orthorhombic NiCu<sub>3</sub> [Pmmn]
functional: HSE06 hybrid DFT
remark: doubtful: it includes the strain energy of another functional's geometry
energy of formation: 0.08 eV per atom

monoclinic PtAg<sub>2</sub> [P2/m]
functional: MS-B86bl
remark: doubtful: it includes the strain energy of another functional's geometry
energy of formation: 0.01 eV per atom

monoclinic SnGe<sub>2</sub>S<sub>3</sub> [P2<sub>1</sub>/m]
functional: vdW-DF-cx
remark: doubtful: it includes the strain energy of another functional's geometry
energy of formation: -0.47 eV per atom

rhombohedral Mg<sub>2</sub>In<sub>3</sub> [R-3m]
functional: HSE06 hybrid DFT
remark: doubtful: it includes the strain energy of another functional's geometry
energy of formation: -0.07 eV per atom

orthorhombic LiSrAs [Pnma]
functional: DFT (PBEsol)
energy of formation: -1.05 eV per atom

orthorhombic WRh<sub>3</sub> [Pmmn]
functional: PET-OMat-S (machine-learned potential)
energy of formation: -0.27 eV per atom

tetragonal Hf<sub>4</sub>Fe [I4/m]
functional: DFT (PBEsol)
energy of formation: -0.09 eV per atom

MgCd2ZnO4 [Cm]
functional: r2SCAN meta-GGA
energy of formation: -1.68 eV per atom

monoclinic Al<sub>2</sub>Ga<sub>3</sub>N<sub>3</sub>As<sub>2</sub> [C2]
functional: r2SCAN meta-GGA
energy of formation: -0.59 eV per atom

tetragonal Ag<sub>4</sub>Pt<sub>5</sub> [I4/mmm]
functional: mBEEF
energy of formation: 0.08 eV per atom

rhombohedral FePbO<sub>3</sub> [R-3]
functional: rev-vdW-DF2
remark: doubtful: it includes the strain energy of another functional's geometry
energy of formation: -1.32 eV per atom

Mn3Fe9CoNi2 [Cm]
functional: r2SCAN meta-GGA
remark: doubtful
energy of formation: 0.07 eV per atom

monoclinic Ge<sub>2</sub>ZrF<sub>8</sub> [C2/m]
functional: r2SCAN+rVV10
energy of formation: -2.99 eV per atom

hexagonal Mg<sub>2</sub>Pd<sub>3</sub>Sn<sub>3</sub> [P6<sub>3</sub>/mcm]
functional: BEEF-vdW
remark: doubtful: it includes the strain energy of another functional's geometry
energy of formation: -0.44 eV per atom

monoclinic Ti<sub>3</sub>V<sub>2</sub>N<sub>4</sub> [C2/m]
functional: r2SCAN meta-GGA
energy of formation: -1.63 eV per atom

WTa2Ru5 [Fmm2]
functional: SG4
energy of formation: -0.11 eV per atom

monoclinic ordered FeSc<sub>2</sub>Si<sub>1.5</sub>Ge<sub>0.5</sub> [Cm]
functional: HSE06 hybrid DFT
remark: doubtful: it includes the strain energy of another functional's geometry
energy of formation: -0.48 eV per atom

zeta-Cu<sub>10</sub>Sn<sub>3</sub> [P6<sub>3</sub>/m]
functional: r2SCAN+rVV10
energy of formation: 0.01 eV per atom

rhombohedral CoPt<sub>2</sub>Ni<sub>4</sub> [R3m]
functional: r2SCAN meta-GGA
energy of formation: 0.01 eV per atom

tetragonal CaCuPtGe<sub>2</sub> [I-4m2]
functional: rev-vdW-DF2
remark: doubtful: it includes the strain energy of another functional's geometry
energy of formation: -0.53 eV per atom

SrNbO3 [Pnma]
functional: r2SCAN+D3(BJ)-ATM
energy of formation: -3.13 eV per atom

orthorhombic Sc<sub>5</sub>HfZn<sub>6</sub> [Cmmm]
functional: mBEEF
remark: doubtful: it includes the strain energy of another functional's geometry
energy of formation: -0.37 eV per atom

monoclinic SrFeO<sub>2</sub>Cl [C2/m]
functional: DFT (PBEsol)
remark: not the ground state
energy of formation: -1.99 eV per atom

monoclinic YLuSc<sub>2</sub>Ta<sub>4</sub>O<sub>16</sub> [C2]
functional: MACE-MPA-0 (machine-learned potential)
energy of formation: -3.36 eV per atom

Ti3Zn2Ga [P4/mmm]
functional: r2SCAN+SOC
energy of formation: -0.33 eV per atom

HfZr3Sb2P2 [P3m1]
functional: HSE06 hybrid DFT
remark: doubtful: it includes the strain energy of another functional's geometry
energy of formation: -1.27 eV per atom

ZrMo2Se4Te2 [Cm]
functional: HSE06+D3(BJ)
remark: doubtful: it includes the strain energy of another functional's geometry
energy of formation: -0.70 eV per atom

Ga6PAs5 [Cm]
functional: SCAN
remark: doubtful: it includes the strain energy of another functional's geometry
energy of formation: -0.39 eV per atom

BaSrSi [Pnma]
functional: BLYP
energy of formation: -0.42 eV per atom

Zr4Sn [Imma]
functional: r2SCAN+D3(BJ)
energy of formation: -0.27 eV per atom

Zr3TaC2 [P-3m1]
functional: r2SCAN meta-GGA
energy of formation: -0.70 eV per atom

tetragonal Sn<sub>6</sub>GaBi [P4/mmm]
functional: DFT (PBEsol)
energy of formation: 0.02 eV per atom